Calculated properties

With HISS, we obtain for an O vacancy decorated with H and F near the interface of amorphous Al₂O₃ on amorphous InGaZnO₄ (5.1 Å into the amorphous Al2O3 from interface 1) (remark: one site in one model; a metastable level in HSE06; the same calculation in HSE06 missed its lab check) an ε(+1/0) − E_VBM, a-InGaZnO₄ of 1.93 eV.

With HSE06, we obtain for N_O with added F near the a-SiO₂/a-InGaZnO₄ interface (6.5 Å into the amorphous InGaZnO4 from interface 1) (remark: one site in one model; a metastable level; the glass itself may hold the carrier; includes a wider rearrangement of the stack; an unsure charge correction; its depth differs with its charge; this method missed its lab check) an ε(+2/+1) − E_VBM, a-InGaZnO₄ of 1.98 eV.

Calculations on Ga replacing Hf near the interface of an amorphous HfO₂ layer on amorphous InGaZnO₄ (5.9 Å into the amorphous HfO2 from interface 2, at a site bonded to 7 O) with HISS (remark: one site in one model; involves a charge at which the stack's own anions bond to each other; the same calculation in HSE06 missed its lab check) yield an ε(+1/-1) − E_VBM, a-InGaZnO₄ of 2.05 eV.